Calculated properties

crystal & space group & system & theory & result \\
\hline
Al₂In₂NP₂As & Pm & - & SOGGA11 & formation energy -0.42 eV atom⁻¹ \\
InGa₂AsSb₂ & P3m1 & (0001) plane strained biaxially by -3.6% & r2SCAN meta-GGA & atomic volume 27.4 Å3/atom \\